Simulation summary

We ran PBEsol on InScSe2 [P4/mmm] and found that its Debye temperature ΘD from the average sound velocity is 227.9 K.
When NbS [P-6m2] ((10-10) biaxial strain, ε = -2%) is calculated with PBEsol+DMFT, the max. long-lived d moment (PM state) is 0.113 Bohr magnetons, the maximum short-time (τ = 0) d-shell moment is 1.714 Bohr magnetons and the ratio of the quasiparticle effective mass to the band mass is 1.115.
We ran HSE06 on MgHgZn2TeSe3 [Cm] ((001) biaxial strain, ε = -3%) and found that its cell length a is 8.146 Å, its cell parameter along the b axis is 8.200 Å, its c is 7.471 Å, its density ρ is 5.717 g cm⁻³, its average distance from each atom to its closest neighbor is 2.522 Å and its shortest Mg–X distance (X in the first shell) is 2.553 Å.
We ran LDA on LaB2C [R-3m] and found that its electronic density of states near the Fermi level (within about 0.4 eV) is 0.302 states/eV per atom, its shear modulus (VRH average) is 106.5 GPa, its modulus of elasticity (Hill average) is 259.9 GPa, its elastic tensor component C11 is 347.9 GPa, its elastic tensor component C12 is 70.37 GPa and its elastic tensor component C13 is 78.37 GPa.
We ran r²SCAN on Cs3In3As2 [R-3m] and found that its electronic density of states near the Fermi level (within about 0.2 eV) is 1.151 states/eV per atom.
When LiNbRhTl [F-43m] is calculated with r²SCAN0, the calculated VBM–CBM gap is 2.1 eV.
We ran HSE03 on Ba2IrCuO6 [I4/m] (remark: doubtful) and found that its highest spin magnetic moment among all atomic sites is 1.526 Bohr magnetons.
When Ru5RhCo10 [C222] is calculated with r²SCAN (remark: doubtful: it includes the strain energy of another functional's geometry), the E_f is 0.2 eV atom⁻¹.